Computed values

We ran r²SCAN on an In atom (bonded to 5 O; to 6 O without the defect; 3.30 Å from the defect) at interstitial H (charge -1; as H on metal; nearest metals Zn at 1.7 Å, In at 2.2 Å, In at 2.4 Å, Zn at 3.1 Å and In at 3.1 Å) in amorphous InZnO_x (In/Zn = 5/1) (remark: such values missed their lab check, which had only other elements; a learned potential made the glass; usually not the lowest form at this charge; includes a lasting rearrangement of the glass; the sign means little, as η is near 1) and found that its indium-115 quadrupolar coupling C_Q is -243 MHz and its quadrupolar asymmetry parameter ηQ is 0.99.
When an In atom (bonded to 6 O; to 7 O without the defect; 2.45 Å from the defect) at an O vacancy (charge +2; the missing O was bonded to 2 In and 2 Zn; nearest metals Zn at 2.4 Å, In at 2.5 Å, Zn at 2.7 Å, In at 2.8 Å and Zn at 2.9 Å) in amorphous InZnO_x (In/Zn = 1/1) is calculated with HSE06 on r2SCAN geometries (remark: such values missed their lab check, which had only other elements; a learned potential made the glass), the indium-115 quadrupolar coupling C_Q is -177 MHz.
We ran HSE06 on r2SCAN geometries on an In atom (with a share of the trapped electrons; neighbours O at 2.15, 2.15, 2.19 and 2.59 Å; nearest metal In at 2.78 Å; 3.63 Å from the defect) at interstitial H (charge -1; as a hydroxyl; nearest metals Zn at 2.4 Å, In at 2.5 Å, Zn at 2.8 Å, Zn at 2.8 Å and Zn at 2.9 Å) in amorphous InZnO_x (In/Zn = 2/1) (remark: such values missed their lab check, which had only other elements; a learned potential made the glass; it may ionize in a larger cell; metals trap two of the electrons, and in HSE06 such forms are almost never as stable as charge +1; includes a lasting rearrangement of the glass) and found that its indium-115 quadrupolar coupling C_Q is -410 MHz and its quadrupolar asymmetry parameter ηQ is 0.55.
When an In atom (bonded to 6 O; 3.50 Å from the defect) at an O vacancy (charge 0; the missing O was bonded to 4 In; nearest metals In at 1.8 Å, In at 2.1 Å, In at 2.2 Å, In at 2.8 Å and In at 3.5 Å) in amorphous 4:1:1 indium-gallium-zinc oxide is calculated with LAK on r2SCAN geometries (remark: such values missed their lab check, which had only other elements; a learned potential made the glass; includes a lasting rearrangement of the glass; the sign means little, as η is near 1), the indium-115 quadrupolar coupling C_Q is 232 MHz.